Calculated properties

Calculations on an O atom (neighbours Ga at 1.87 Å (which has 4 O), Zn at 1.90 Å (3 O), Zn at 1.97 Å (4 O), Zn at 2.15 Å (4 O); 2.75 Å from the defect) at an O vacancy (charge +2; the missing O was bonded to 4 Zn; nearest metals Zn at 2.3 Å, Zn at 2.5 Å, Zn at 2.7 Å, Zn at 2.7 Å and Ga at 3.3 Å) in amorphous Ga-Zn oxide (Ga:Zn = 1:1) with LAK on r2SCAN geometries (remark: such values missed their lab check; a learned potential made the glass) yield a ¹⁷O QCC (C_Q) of 1.11 MHz and an asymmetry parameter η of the electric field gradient tensor of 0.01.
With r2SCAN+rVV10//rev-vdW-DF2, we obtain for Cu(dmap)2 adsorbed on Al-terminated θ-CuAl2(001) precovered with 1.6 dmap per nm² (1.83 nm² cell, dmap: 1-dimethylamino-2-propoxide) (remark: the same calculation in rev-vdW-DF2 missed its lab check on clean surfaces; the layer rearranges into a higher form than its reference, and a lower one may exist; a bond is so stretched that an adsorbate may be little more than its pieces; the clean surface was searched harder than the layer; it binds differently on the clean surface) a ΔΔE_ads vs. clean surface (positive = weaker binding) of 1.88 eV.
With LDA on r2SCAN+rVV10 geometries, we obtain for a free-standing (001) film of 6 cation layers cut from monoclinic (P21/c) HfO2 (2×1 cell, bare, doped with 1 Ti for Hf per 53 Å² cell, dopants in the outermost cation layer) (remark: not checked against measurements; includes a lasting rearrangement of the host) an E_sol vs. TiO2 (rutile, consumed) and HfO2 (monoclinic, released) of -0.689 eV per Ti and a change in E_vac(dopant side) − E_vac(far side) due to doping of 0.31 eV.
With B2GP-PLYP-D3(BJ)//ωB97X-D3(BJ), we obtain for the gas-phase dissociative ionization e⁻ + BMe2(SiMe3) → BMe(SiMe3) + CH3⁺ + 2 e⁻ (remark: not checked against measurements) a thermodynamic energy threshold E_thr at 0 K of 13.93 eV.
With DD-r2SCAN + one-dimensional multiphonon theory with HSE06 coupling, we obtain for the point defect Zn_Si in beta-silicon carbide (net spin 2 μB at charge 0 and 1 μB at charge -1) (remark: the carrier changes its orbital on the way; from an extrapolated curve; other routes probably dominate; such values missed their lab check badly, and real capture can be far faster) a direct multiphonon-emission cross section for valence-band hole capture at 300 K, q = -1 of 8.1e-17 cm².
Calculations on HF/H3O⁺ attack on the Si-N bond of SiF2-NH in the cyclic Si3N4 model cluster SiF2NH(SiH2NH) in aqueous solution (3 further explicit waters, etchant at 1 mol/L, its parts already together, associative path) with DLPNO-CCSD(T)/CBS//B3LYP-D4 plus ωB97M-V/SMD solvation (remark: this method missed its lab check; rough, as its top isn't a saddle; ωB97M-V's Si-N barriers are far below those from measured etch rates) yield a Gibbs energy of activation at 25 °C taken as the largest increase from the reactants or any preceding minimum of 27.2 kJ mol⁻¹ and a log₁₀(k_TST/s⁻¹) per bond (25 °C, [preassociated etchant] = 1 M) of 8.0.
Calculations on the Ge_Al–Ge_Al pair in aluminum nitride (AlN) (in its lowest form at each charge) with HSE06 (remark: the pair may not be bound; not checked against measurements) yield a lowest diagonal component of the elastic dipole tensor in its principal axes, for charge state +2 and a Fermi level at the valence band edge (positive if it swells the crystal) of -5.2 eV, an elastic dipole tensor, middle principal component, q = +2, EF at VBM, positive if the defect expands the lattice of -5.2 eV and a highest elastic dipole principal value for the defect with charge +2, Fermi level at the top of the valence band (expansion positive) of 14.6 eV.
Calculations on As_P at the In core of the 30° Shockley partial dislocation in cubic indium phosphide (InP) (space group F-43m) (Burgers vector 1/6⟨112⟩, line along ⟨110⟩, glide plane (111), core structure: glide set, with its core atoms paired along the line, one defect per 16.7 Å of line) with r²SCAN (remark: this method missed its lab check in Si) yield a binding energy to the dislocation (positive = attractive) at a Fermi level 0.56 eV above the VBM of 0.13 eV and a binding energy to the dislocation (positive = attractive) at a Fermi level 1.01 eV above the VBM of 0.10 eV.
With rev-vdW-DF2, we obtain for HfCp2 adsorbed on Hf/N-terminated HfN(100) a shortest adsorbate-to-substrate Hf–N bond distance of 2.20 angstrom, a shortest bond from adsorbate Hf to surface Hf of 3.29 angstrom, a shortest adsorbate-to-substrate C–Hf bond distance of 2.49 angstrom, a shortest adsorbate-to-substrate H–Hf bond distance of 2.21 angstrom, a maximum Hf-C bond length within the adsorbate of 2.65 angstrom and a max. C-C bond length (adsorbate) of 1.45 angstrom.
With TASK, we obtain for an O vacancy with added H near the interface of amorphous HfO2 on amorphous InGaZnO4 (2.0 Å into the amorphous InGaZnO4 from interface 2) (remark: one site in one model; one charge is only metastable; the glass itself may hold the carrier; the passivant doesn't stay bonded at the defect; includes a wider rearrangement of the stack; its depth differs with its charge; the same calculation in HSE06 missed its lab check) an Et − Ev (+3/+2), a-InGaZnO4 of 2.73 eV.
Calculations on the point defect As_Se in cubic ordered Mg0.25Zn0.75Se (space group P-43m) (an ordered alloy) with r2SCAN with HSE06 band edges (remark: a charge may not be stable; a further charge may be stable; this method missed its lab check) yield a highest stable charge state of 2 e.
With PBEsol, we obtain for the band of the wag of GeH2 bonded to C and Si (mixed with the rock of CH3 bonded to Ge; one mode per cell) at the reacting site after the step GeH3CH3(g) → GeH2CH3* + H* (at the two atoms of one dimer (bare Si and bare Si)) on adsorbate-free Si(001)-(2x1) (2.4 nm² cell) (remark: not checked against measurements; the product may have lower forms) an infrared intensity per cell for polarization perpendicular to the surface of 15 km/mol.
With r2SCAN ΔSCF on r2SCAN+rVV10 geometries, we obtain for a Cl atom (bonded to Mo) of intact adsorbed MoCl5 on OH-terminated amorphous Al2O3 (7.2 OH nm⁻²) (coverage 0.90 per nm²) (remark: not checked against measurements; one small patch, and a learned potential made the glass; the surface is metastable, as it has a lower form; less sure, as electrons probably drifted into a level that the hole pulls down) an EB(Cl 2p3/2) − EB(Cl 2p3/2, Cl bonded to H in HCl gas) of -3.04 eV and a final-state contribution to the Cl 2p3/2 core-level shift relative to Cl bonded to H in gas-phase HCl of -3.19 eV.
With ωB97M-V//ωB97X-D3(BJ), we obtain for the gas-phase dissociation WCl5(OtBu)⁻ → WCl5⁻ + OtBu (remark: not checked against measurements; far from the other functionals) a ΔE_diss(0 K) of 3.17 eV.
With HSE06, we obtain for a Si atom (bonded to 2 O at 1.61 to 1.76 Å and 2 Si at 2.33 to 2.35 Å; 2.4 Å from the defect's centre; 0.5 Å into the Si from the interface) at an O vacancy with added H (charge +3; 0.5 Å into the amorphous HfO2 from the interface) in a stack of HfO2/Si(001) stack (remark: one small model of the interface; includes a wider rearrangement of the stack; atoms move off their sites; the passivant doesn't stay bonded at the defect) a q_IAO(Si) in the ground state of 0.99 e.
Calculations on an In atom (bonded to 5 O; to 6 O without the defect; 2.36 Å from the defect) at an O vacancy holding two H (charge 0; as two H on metals; the missing O was bonded to 3 In; nearest metals In at 1.8 Å, In at 2.3 Å, In at 2.4 Å, In at 3.1 Å and In at 3.3 Å) in amorphous indium zinc oxide with an atomic In:Zn ratio of 5:1 with HSE06 on r2SCAN geometries (remark: such values missed their lab check, which had only other elements; a learned potential made the glass) yield a C_Q (e²qQ/h) of ¹¹⁵In of 100 MHz.
With G0W0@ωB97X-D3(BJ)//ωB97X-D3(BJ), we obtain for gaseous SnMe3(OCH2CF3) (name: trimethyl(2,2,2-trifluoroethoxo)tin) (remark: not checked against measurements) a negative of the energy of occupied level 14 relative to vacuum, counted from the highest, degenerate levels grouped of 16.8 eV, a negative of the energy of occupied level 15 relative to vacuum, counted from the highest, degenerate levels grouped of 18.6 eV, a negative of the energy of occupied level 16 relative to vacuum, counted from the highest, degenerate levels grouped of 20.0 eV, a negative of the energy of occupied level 17 relative to vacuum, counted from the highest, degenerate levels grouped of 21.9 eV, a negative of the energy of occupied level 18 relative to vacuum, counted from the highest, degenerate levels grouped of 22.2 eV and a negative of the energy of occupied level 19 relative to vacuum, counted from the highest, degenerate levels grouped of 22.7 eV.
With r²SCAN, we obtain for Si-doped GaAlAs2 (P-4m2, 1.4×10²¹ cm⁻³, 12.5% of Ga sites substituted) (ordered alloy, periodic array of neutral dopants, at the undoped r2SCAN lattice, no spin-orbit coupling) (remark: the same calculation in HSE06 missed its lab check) an optical effective mass along the c axis (undoped host, rigid bands, same electron concentration) of 0.409 m₀ and a free-carrier optical mass for light polarized perpendicular to c (rigid-band host, equal electron concentration) of 0.348 m₀.
With PBEsol, we obtain for anatase TiO2 co-doped with 1 Y and 1 V on Ti sites per 16 formula units (lowest arrangement found, stress-free, space group P1) (remark: not checked against measurements) a frequency of the lowest optical mode at Γ in the 48-atom cell without LO-TO splitting of 61 1/cm and a frequency of the highest zone-center optical mode (48 atoms per cell, no LO/TO splitting) of 959 1/cm.
Calculations on Si–H bond cleavage in SiH2(OH)-H by F⁻ in aqueous solution (3 further explicit waters, etchant at 1 mol/L, associative path) with B3LYP-D4/C-PCM (remark: this method missed its lab check) yield a free energy difference at 25 °C between the two points that fix the ωB97M-V barrier (upper minus lower) of 107.4 kJ mol⁻¹.
Calculations on the reaction Hf* + 4 F* + N2H4(g) → Hf vacancy + HfF4(N2H4)(g) at a top Hf atom (originally bonded to 6 F) on HfF4 (100) (1.52 nm² cell) with r2SCAN+rVV10 (remark: not checked against measurements) yield a ΔE_overall per atom removed of 2.48 eV.
Calculations on the reaction NH2* → NH* + H* (decomposition of an adsorbed fragment; the group's H moves to a surface Ge atom that is three or more bonds from its site, and its N atom bonds to a surface Ge atom that is bonded to its site) at the two atoms of one dimer (Ge-NH2 and Ge-H) on otherwise clean germanium (001)-(2×1) surface (2.56 nm² cell) with transition-state theory on HSE06-D3(BJ)//r2SCAN+rVV10 (remark: r2SCAN+rVV10 missed its lab check on barriers) yield a log10 of the rate coefficient for crossing the barrier, in s⁻¹, at 300 °C of -5.5, a log10 of the rate coefficient for crossing the barrier, in s⁻¹, at 400 °C of -2.9 and a log10 of the rate coefficient for crossing the barrier, in s⁻¹, at 500 °C of -1.0.
With HSE06 on r2SCAN geometries, we obtain for an O atom (bonded to 1 In and 2 Ga; 2.75 Å from the defect) at interstitial H (charge +1; as a hydroxyl; nearest metals Ga at 2.2 Å, Ga at 2.5 Å, In at 2.6 Å, Ga at 2.8 Å and Ga at 3.0 Å) in amorphous indium gallium oxide with an atomic In:Ga ratio of 1:5 (remark: such values missed their lab check; a learned potential made the glass) a ¹⁷O QCC (C_Q) of -1.60 MHz.
With harmonic transition-state theory on optB88-vdW//rev-vdW-DF2, we obtain for BH2OC(CH3)(CHC(CH3)(O))(a) → BHOC(CH3)(CHC(CH3)(O))(a) + H(a) on rhodium(100) (remark: the same calculation in rev-vdW-DF2 missed its lab check on barriers) a common logarithm of the reaction probability per molecule striking the surface from the gas at 300 °C of 0.0.